{"compound": "NaAlSnTe2Se2", "space_group": "C2", "method": "LDA", "enthalpy of formation [eV/atom]": -0.55}